phenacite-type germanium(IV) nitride; DFT-HSE06; volume 12.3 Å^3/atom